Calculated properties

bare Ir(111), C atom (bonded to 3 H and Al) of intact adsorbed AlMe2(OiPr), coverage 0.98 per nm² by RPBE ΔSCF on r²SCAN+rVV10 geometries (remark: not checked against measurements; partly dissociated, with a bond stretched by over 18%) → C 1s binding energy plus adsorbate-free surface work function, minus the 1s binding energy of C bonded to 3 H and Al in gaseous dimethylaluminium isopropoxide -1.06 eV
dried a-SiO$_2$ with strained, exposed Si atoms and 1.4 free OH groups per nm², C atom (bonded to H and 2 C; C-C 1.37 to 1.44 Å) of intact adsorbed pyrrole, surface coverage 0.69 nm⁻² by PBEsol ΔSCF on r²SCAN+rVV10 geometries (remark: not checked against measurements; one small patch, and a learned potential made the glass; the surface is metastable, as it has a lower form; less sure, as electrons probably drifted into a level that the hole pulls down) → core-level C 1s binding-energy shift (relative to C bonded to H and 2 C in gaseous pyrrole) 1.57 eV
bare a-InGaZnO$_4$ surface, C atom (in C6H15InN; bonded to 2 H, N and C) of reacted (3-dimethylaminopropyl)dimethylindium (split into C6H15InN (on O) and CH3 (on In)), surface coverage 0.86 nm⁻² by r²SCAN ΔSCF on r²SCAN+rVV10 geometries (remark: not checked against measurements; one small patch, and a learned potential made the glass; other products may be lower) → core-level C 1s binding-energy shift (relative to C bonded to 2 H, N and C in gaseous InMe2(dmp)) 0.04 eV, initial-state part of the C 1s shift (relative to C bonded to 2 H, N and C in gaseous InMe2(dmp)) 1.04 eV, final-state (screening) part of the C 1s shift (relative to C bonded to 2 H, N and C in gaseous InMe2(dmp)) -1.00 eV
bare Ru(0001), C atom (bonded to 2 H, N and C; one of 2 alike) of intact adsorbed trimethyl(pyrrolidino)silane, coverage 0.99 per nm² by r²SCAN ΔSCF on r²SCAN+rVV10 geometries (remark: not checked against measurements) → core-level C 1s binding-energy shift (relative to C bonded to 2 H, N and C in gaseous SiMe3(NC4H8), after adding the adsorbate-free surface's work function) -0.38 eV, initial-state part of the C 1s shift (relative to C bonded to 2 H, N and C in gaseous SiMe3(NC4H8), after adding the adsorbate-free surface's work function) 2.08 eV, final-state (screening) part of the C 1s shift (relative to C bonded to 2 H, N and C in gaseous SiMe3(NC4H8), after adding the adsorbate-free surface's work function) -2.46 eV
RuAl(110) (clean surface), C atom (bonded to 2 H, N and C; C-N 1.43 Å, C-C 1.51 Å) of intact adsorbed SiH3(NEt2), surface coverage 1.00 nm⁻² by r²SCAN ΔSCF on r²SCAN+rVV10 geometries (remark: not checked against measurements; at best metastable, as a reacted form is lower) → core-level C 1s binding-energy shift (relative to C bonded to 2 H, N and C in gaseous SiH3(NEt2), after adding the adsorbate-free surface's work function) -1.29 eV, initial-state part of the C 1s shift (relative to C bonded to 2 H, N and C in gaseous SiH3(NEt2), after adding the adsorbate-free surface's work function) 1.37 eV, final-state (screening) part of the C 1s shift (relative to C bonded to 2 H, N and C in gaseous SiH3(NEt2), after adding the adsorbate-free surface's work function) -2.66 eV
TiN(100) (clean surface), C atom (bonded to O and 2 C, and to Ti of the surface) of intact adsorbed acetone, surface coverage 0.86 nm⁻² by r²SCAN ΔSCF on r²SCAN+rVV10 geometries (remark: not checked against measurements) → core-level C 1s binding-energy shift (relative to C bonded to O and 2 C in gaseous acetone, after adding the adsorbate-free surface's work function) -6.27 eV, initial-state part of the C 1s shift (relative to C bonded to O and 2 C in gaseous acetone, after adding the adsorbate-free surface's work function) -2.64 eV, final-state (screening) part of the C 1s shift (relative to C bonded to O and 2 C in gaseous acetone, after adding the adsorbate-free surface's work function) -3.63 eV
hydroxylated alpha-phase Al$_2$O$_3$ (0001) with 15.3 × 10¹⁴ bridging OH groups per cm², C atom (in C4H10AlO; bonded to H, O and 2 C) of the adsorbed product of the step O-H* + AlMe2(OiPr) → O-AlMe(OiPr)* + CH4, surface coverage 0.73 nm⁻² by r²SCAN ΔSCF on r²SCAN+rVV10 geometries (remark: not checked against measurements; the product may have lower forms) → ΔE$_B$(C 1s) relative to C bound to H, O and 2 C in the free Me2Al(OiPr) molecule -1.45 eV, initial-state part of the C 1s shift (relative to C bonded to H, O and 2 C in gaseous AlMe2(OiPr)) -0.71 eV, final-state (screening) part of the C 1s shift (relative to C bonded to H, O and 2 C in gaseous AlMe2(OiPr)) -0.74 eV
clean Mo(110), C atom (bonded to 2 H and 2 C; C-C 1.51 to 1.52 Å) of intact adsorbed BuNH2, surface coverage 0.89 nm⁻² by r²SCAN ΔSCF on r²SCAN+rVV10 geometries (remark: not checked against measurements) → core-level C 1s binding-energy shift (relative to C bonded to 2 H and 2 C in gaseous BuNH2, 1.52 and 1.53 Å from its heavy neighbours, after adding the adsorbate-free surface's work function) -0.71 eV, initial-state part of the C 1s shift (relative to C bonded to 2 H and 2 C in gaseous BuNH2, 1.52 and 1.53 Å from its heavy neighbours, after adding the adsorbate-free surface's work function) 1.67 eV, final-state (screening) part of the C 1s shift (relative to C bonded to 2 H and 2 C in gaseous BuNH2, 1.52 and 1.53 Å from its heavy neighbours, after adding the adsorbate-free surface's work function) -2.38 eV
Si(100)-(2×1) with the dangling bond of every dimer atom saturated by one H, C atom (in C5H13O2Si; bonded to 2 H, C and Si) of the adsorbed product of the step Si-H* + Si(nPr)(OMe)3 → Si-Si(nPr)(OMe)2* + MeOH, surface coverage 0.85 nm⁻² by PBEsol ΔSCF on r²SCAN+rVV10 geometries (remark: not checked against measurements; the product may have lower forms) → core-level C 1s binding-energy shift (relative to C bonded to 2 H, C and Si in gaseous Si(nPr)(OMe)3) -0.99 eV
amorphous HfO2 with 6.7 OH per nm², C atom (bonded to 3 H and C) of intact adsorbed butanal, coverage 0.84 per nm² by r²SCAN ΔSCF on r²SCAN+rVV10 geometries (remark: not checked against measurements; one small patch, and a learned potential made the glass; a bond of the surface opens) → core-level C 1s binding-energy shift (relative to C bonded to 3 H and C in gaseous butanal) -1.14 eV, initial-state part of the C 1s shift (relative to C bonded to 3 H and C in gaseous butanal) -0.17 eV, final-state (screening) part of the C 1s shift (relative to C bonded to 3 H and C in gaseous butanal) -0.97 eV
(0001)-oriented β-Si$_3$N$_4$ with surface concentrations of 6.0 × 10¹⁴ NH$_2$/cm² and 6.0 × 10¹⁴ NH/cm², C atom (in C13H17HfO; bonded to H, 2 C and Hf; one of 8 alike) of the adsorbed product of the step N-H* + Hf(MeCp)2Me(OMe) → N-Hf(MeCp)2(OMe)* + CH4, surface coverage 0.67 nm⁻² by r²SCAN ΔSCF on r²SCAN+rVV10 geometries (remark: not checked against measurements; the product may have lower forms) → core-level C 1s binding-energy shift (relative to C bonded to H, 2 C and Hf in gaseous Hf(MeCp)2Me(OMe), 1.42, 1.42 and 2.50 Å from its heavy neighbours) -1.00 eV, initial-state part of the C 1s shift (relative to C bonded to H, 2 C and Hf in gaseous Hf(MeCp)2Me(OMe), 1.42, 1.42 and 2.50 Å from its heavy neighbours) -0.13 eV, final-state (screening) part of the C 1s shift (relative to C bonded to H, 2 C and Hf in gaseous Hf(MeCp)2Me(OMe), 1.42, 1.42 and 2.50 Å from its heavy neighbours) -0.87 eV
hydroxylated m-ZrO$_2$($\bar{1}$11) at a bridging OH coverage of 4.5 nm⁻², C atom (in C2H3O2; bonded to 2 O and C) of reacted acetic acid (split into C2H3O2 (on Zr) and H (on O)), surface coverage 0.75 nm⁻² by PBEsol ΔSCF on r²SCAN+rVV10 geometries (remark: not checked against measurements; other products may be lower; less sure, as electrons probably drifted into a level that the hole pulls down) → chemical shift ΔE$_b$ of the carbon 1s binding energy relative to carbon bonded to 2 oxygen atoms and to carbon in AcOH vapour -1.84 eV
H:Si$_{0.5}$Ge$_{0.5}$(100)-(2×1) with both atoms of every dimer singly H-terminated, C atom (in C5H3F6O2; bonded to H and 2 C) of reacted hexafluoroacetylacetone (enol) (turned into C5H3F6O2 (with H from the slab, on Si)), surface coverage 0.82 nm⁻² by PBEsol ΔSCF on r²SCAN+rVV10 geometries (remark: not checked against measurements; one random arrangement of the alloy; other products may be lower) → C 1s CLS (ref. C bonded to H and 2 C in Hhfac gas) -2.32 eV